DFT results

ZrWN$_{2}$ (zirconium tungsten nitride) [#187], neutral native N interstitial, 32-atom simulation cell; HSE12s; DOS within ~0.4 eV of E$_{F}$ 0.291 states/eV per atom
BaCaAuO$_{2}$Cl [#10]; PBEsol; orientationally averaged effective hole mass (harmonic average) 2.681 m0; VRH shear modulus G 18.25 GPa; aggregate Young's modulus Y (VRH) 48.78 GPa; highest phonon frequency at q = 0 for the cell used in the calculation 602.4 1/cm; ΔH$_{mix}$ relative to Ba$_{2}$AuO$_{2}$Cl (R$\bar{3}$m) and Ca$_{2}$AuO$_{2}$Cl (R$\bar{3}$m) 32.41 meV per atom; Poisson's ratio from the Hill-averaged bulk and shear moduli 0.336
Ca4AuBi3 [P4/mmm], Hg substituting for Au, 1 in 4; r²SCAN; DOS within ~0.4 eV of E$_{F}$ 0.318 states/eV per atom
Pt$_{3}$Sb$_{2}$ (platinum antimonide) [#72]; OFR2 (remark: doubtful: it includes the strain energy of another functional's geometry); ΔH$_{f}$ -0.35 eV/atom
Mg-La-Sc compound Mg$_{3}$La$_{4}$Sc [#123], (1 1 0) facet, 13.7 Å thick film; r²SCAN; average nearest-neighbour interatomic distance 3.335 Å; distance between the top and bottom atomic planes of the slab 11.22 Å; minimum nearest-neighbour distance 3.109 Å
Fe2PtNi4 [Cm], (010) surface, 6.4 Å film; r²SCAN+rVV10; DOS within ~0.2 eV of E$_{F}$ 0.773 states/eV per atom; near-E$_{F}$ spin polarization -63.09 %; maximum site-projected spin moment 3.336 μ_B
Ir-Rh-Pt-Al compound Ir$_{3}$Rh$_{3}$Pt$_{2}$Al$_{8}$ [#42]; r²SCAN+SOC; DOS within ~0.4 eV of E$_{F}$ 0.261 states/eV per atom
TaNb$_{2}$C$_{3}$ (tantalum niobium carbide) [#129], (1 0 0) facet, 9.4 Å thick film; PET-OMAD-S (machine-learned potential); surface energy 3.29 J/m²
Zr6CoSn2 [P-62m], Sc substituting for Zr (13-fold site), 1 in 18; r²SCAN; lattice parameter along the a axis 7.984 Å; lattice constant c 3.492 Å; mean dopant-site bond length (CN = 13) 3.234 Å; ΔV/V (per-atom volumes) 0.111 %
SrAlSiN$_{3}$ [#4], C substitutional on N (next to 1 Al and 2 Si), site fraction 1/24; HSE06; calculated maximum gap around the Fermi energy 2.729 eV; calculated electronic gap between occupied and empty levels 1.753 eV; total spin magnetic moment of the cell 1 μ_B; maximum site-projected spin moment 0.338 μ_B
YRhAu2 [I4/mmm], (100) surface, 6.0 Å film; HSE06; WF 4.13 eV
UCo$_{2}$Ge$_{2}$ (uranium cobalt germanide) [#65], Sb substitutional on Ge (site 1 of 2), site fraction 1/12; PBEsol; lattice parameter along the a axis 5.674 Å; b 5.663 Å; lattice constant c 9.592 Å; mean dopant-site bond length (CN = 5) 2.481 Å; ΔV/V (per-atom volumes) 1.805 %
Mg-Zr-Ga compound MgZrGa$_{2}$ [#123], neutral Zr-on-Mg antisite, 32-atom simulation cell; r²SCAN; mean outward displacement of first-shell atoms from the defect site 0.017 Å; maximum change in position of a host atom 0.042 Å
monoclinic HfTaS2Se2 [No. 12], sheet, thickness of 4 layers; HISS; calculated energy gap 0.00 eV
YNiSiN [#129]; MACE-MPA-0 (machine-learned potential); lowest zone-centre optic mode frequency (negative when imaginary) 108.6 1/cm
Y$_{6}$In$_{2}$C (yttrium indium carbide) [#225], (1 1 1) facet, 5.6 Å thick film; r²SCAN+D3(BJ)-ATM+SOC; DOS within ~0.2 eV of E$_{F}$ 1.262 states/eV per atom
PtSnNb$_{2}$S$_{8}$ (platinum tin niobium sulfide) [#6], ultrathin sheet, layer count 1; HSE06; DOS within ~0.2 eV of E$_{F}$ 0.258 states/eV per atom
Ge$_{2}$C(1 1 0) surface [#141], 3.7 Å thick film; r²SCAN+rVV10 (remark: doubtful: it includes the strain energy of another functional's geometry); surface energy 1.74 J/m²
Y$_{5}$Ge$_{3}$ (yttrium germanide) [#69], In substitutional on Ge (9-fold site), site fraction 1/12; r²SCAN; energy of substitution 1.17 eV
K$_{2}$HgGeSe$_{4}$(1 0 0) surface [#121], 15.9 Å thick film; HSE06; electron affinity 3.50 eV
hexagonal gadolinium oxysulfide(10$\bar{1}$1) surface [#164], 8.9 Å thick film; r²SCAN; surface energy 1.71 J/m²
HfSnSi$_{2}$O$_{8}$ [#65], neutral Hf-on-Sn antisite, 48-atom supercell, referenced to the pure elements; PET-OMat-S (machine-learned potential); energy of formation -5.62 eV
RuRh2Pd [R-3m], (10-10) surface, 7.7 Å film; r²SCAN; WF 4.78 eV
Ta-Pd compound TaPd [#129], (1 0 0) facet, 6.6 Å thick film; HSE06; calculated energy gap 0.00 eV